Calculated properties

At the DD-r2SCANH with spin-orbit coupling level, ordered InAs0.5P0.5 (P-4m2) shows a calculated band gap of 0.82 eV.
At the r2SCANh level, rhombohedral PbNb2O6 (R3m) shows a magnetic moment of 0.00 μ_B/atom.
At the hybrid DFT (HSE06) level, CsErZnTe3 (Cmcm) (remark: 4f levels left out) shows a calculated Eg (direct) of 2.10 eV. Experimentally, it has a band gap of 2.12 eV (orthorhombic, approximate).
At the DFT (r2SCAN) level, Ba2LaTaO6 (C2/m) shows a bulk modulus of 132 GPa.
At the TASK level, Ti3Sn2O10 (Cmm2) shows a calculated band gap of 2.66 eV.
At the r2SCANh level, MgTa2O6 (P42/mnm) shows a magnetic moment of 0.00 μ_B/atom.
At the hybrid DFT (HSE06) level, SrCaSi (Pnma) shows a κL along the highest-κL direction (BTE, HSE06, 300 K) of 2.49 W/m·K.
At the DFT (r2SCAN) level, the (001) surface plane of scheelite RbReO4 shows an ionization potential of 7.83 eV.
At the HSE06, on the structure from r2SCAN+rVV10, of the electrons alone, at long wavelengths level, MgSn2O3 (Cmcm) shows a Δn (HSE06) of 0.226 and an index of refraction calculated with HSE06 of 2.414.
According to r2SCAN+rVV10, InAlSeS2 (Cmc21) has a magnetic moment of 0.00 μ_B/atom.
According to DFT (PBEsol), TlCr2Te4 (R-3m) has a max. current spin polarization P_max over all directions (e–ph scattering only) of 0.00 %, a magnitude of the mean spin polarization P of the phonon-limited conductivity of 0.00 % and a lowest principal resistivity ρ_min at room temperature (phonon scattering only) of 66.16 uOhm cm.
According to DFT (r2SCAN), the (10-11) surface plane of MgGa10O16 (R3m) (remark: may be polar) has a surface energy of 1.36 J/m2.
At the DFT (r2SCAN) level, MgAuIn (F-43m) shows a theoretical density of 8.31 g/cm³, an E_compound − E_competing phases of -37 meV/atom, an E_coh of 2.97 eV per atom and a total DOS at the Fermi energy of 0.38 per eV per atom.
According to r2SCAN+U, NiGeO3 (R-3) has a volume of 9.6 Å3/atom.
According to r2SCAN, from the optical spectrum, TmMn2O6 (P-31m) has a free-carrier plasma energy of 1.29 eV.
According to DFT (r2SCAN), Sc4Al2O (I4/mmm) has a volume-normalized absorption cross-section of a small spherical particle in water, averaged over λ = 400–700 nm of 20.3 μm² per μm³.